DFT results

low-cristobalite SiO₂(101) (single-silanol coverage: 4.9 nm⁻²), band of the Si-O stretch of OH bonded to Si (mixed with the motion of the slab's own bonds; the higher in wavenumber of 2 such; one mode per cell) at the reacting site after the step Hf-O-H* + ZrCl4 → Hf-O-ZrCl3* + HCl (earlier: HfCl4 binds at O-H and loses Cl as HCl, then H2O replaces the grafted group's Cl with OH, releasing HCl (three times)), 1.6 nm² cell by rev-vdW-DF2 (remark: not checked against measurements; the product may have lower forms) -> infrared band strength per cell for out-of-plane polarisation 10 km/mol
Si(001)-2×1 with all other surface sites capped by H, band of the bend of H bonded to two Si (mixed with the bend of SiH bonded to two Si; the higher in wavenumber of 2 such; one mode per cell) at the reacting site after the step Cl* + H* → HCl(g) (with both atoms from the first of two neighbouring top atoms that aren't dimerised (SiH-Cl and SiH-H); each site atom also has an outer H), 2.4 nm² cell by PBEsol (remark: not checked against measurements; the product may have lower forms) -> infrared band strength per cell for out-of-plane polarisation 0.0 km/mol